When orthorhombic Ga<sub>3</sub>Cu in Immm, orthorhombic is calculated with r²SCAN, the λ<sub>dip</sub> (reflectance) is 660 nm and the reflectance at the local minimum of the reflection spectrum is 72 %.
When Ir2ZrGa in I4/mmm is calculated with r²SCAN, the λ<sub>dip</sub> (reflectance) is 590 nm and the reflectance at the local minimum of the reflection spectrum is 46 %.
We ran r²SCAN+rVV10 on rhombohedral La<sub>2</sub>AsS in R-3m, rhombohedral and found that its λ<sub>dip</sub> (reflectance) is 390 nm and its reflectance at the local minimum of the reflection spectrum is 24 %.
When tetragonal Sn<sub>4</sub>ZnAu<sub>3</sub>Ba<sub>2</sub> in P-4m2, tetragonal is calculated with r²SCAN, the λ<sub>dip</sub> (reflectance) is 520 nm and the reflectance at the local minimum of the reflection spectrum is 49 %.
When rhombohedral GaNiMgSr in R3m, rhombohedral is calculated with r²SCAN, the λ<sub>dip</sub> (reflectance) is 400 nm and the reflectance at the local minimum of the reflection spectrum is 26 %.
We ran r²SCAN+rVV10 on Na6AgBr8 in Fm-3m and found that its λ<sub>dip</sub> (reflectance) is 570 nm and its reflectance at the local minimum of the reflection spectrum is 4 %.
When tetragonal Al<sub>2</sub>Ir<sub>3</sub>Fe in P4/mmm, tetragonal is calculated with r²SCAN, the λ<sub>dip</sub> (reflectance) is 610 nm and the reflectance at the local minimum of the reflection spectrum is 46 %.
When orthorhombic TaP<sub>3</sub> in Imm2, orthorhombic is calculated with r²SCAN, the λ<sub>dip</sub> (reflectance) is 570 nm and the reflectance at the local minimum of the reflection spectrum is 40 %.
When monoclinic CuSc<sub>2</sub>As in P2<sub>1</sub>/m, monoclinic is calculated with r²SCAN, the λ<sub>dip</sub> (reflectance) is 570 nm and the reflectance at the local minimum of the reflection spectrum is 35 %.
We ran r²SCAN on rhombohedral In<sub>7</sub>Au<sub>3</sub>La in R-3c, rhombohedral and found that its λ<sub>dip</sub> (reflectance) is 420 nm and its reflectance at the local minimum of the reflection spectrum is 64 %.
We ran r²SCAN on cubic SnCoSb in F-43m, cubic and found that its λ<sub>dip</sub> (reflectance) is 400 nm and its reflectance at the local minimum of the reflection spectrum is 42 %.
When monoclinic GaZn<sub>11</sub>Sc in C2/m, monoclinic is calculated with r²SCAN, the λ<sub>dip</sub> (reflectance) is 700 nm and the reflectance at the local minimum of the reflection spectrum is 64 %.